Fe5Al8 [I-43m], Ag substituting for Fe (13-fold site), 1 in 10 / r2SCAN / density of states N(E) averaged over approximately E$_F$ ± 0.4 eV 0.404 states/eV per atom / degree of spin polarisation around E$_F$ -29.07 % / net μ$_{spin}$ per cell 15.12 Bohr magnetons / max. atomic spin moment m$_s$ 2.319 Bohr magnetons
Ba3 O7 Ta2 [I4/mmm, no. 139], neutral Ta vacancy, 24-atom host supercell / LDA / density of states N(E) averaged over approximately E$_F$ ± 0.4 eV 0.364 states/eV per atom
ordered Ta$_{0.5}$Nb$_{0.5}$Mo$_2$P$_3$ [P$\bar{6}$m2, no. 187] / r2SCAN+SOC / density of states N(E) averaged over approximately E$_F$ ± 0.4 eV 0.430 states/eV per atom
Cr1 Mo1 Nb1 Ta1 [F$\bar{4}$3m, no. 216] / r2SCAN+SOC / density of states N(E) averaged over approximately E$_F$ ± 0.4 eV 0.921 states/eV per atom